Computed values

| Compound | Space group | System | Method | Average volume per atom [Å³ per atom] |
|---|---|---|---|---|
| Pt9TiHf2 | P-3m1, trigonal | - | r²SCAN | 16 |
| K2RbH2F | I4/mmm, tetragonal | +0.75% biaxial strain in the (001) plane | PET-MAD-S 1.6 (machine-learned potential) | 22 |
| Rh6TaV | P4/mmm, tetragonal | - | HSE | 14 |
| RbInO2 | R-3m | +1.5% uniaxial strain along [0001] | GGA-PBEsol | 15 |